Computed values

compound & space group & system & functional & remark & valence band maximum below the vacuum level [eV] \\
\hline
Al2CS & P3m1 & (11-20) surface, 6.9 Å film & PBE & - & 4.90 \\
MgSc$_2$GeO$_6$ & P2$_1$/c & (010) slab, 8.0 Å film & r²SCAN & - & 6.58 \\
Ga$_2$AlP$_2$As & P3m1 & (11-20) slab, 5.9 Å film & r²SCAN & - & 5.63 \\
MoSSe & Cm & nanosheet, 2 layers & HSE06@PBE & doubtful & 5.38 \\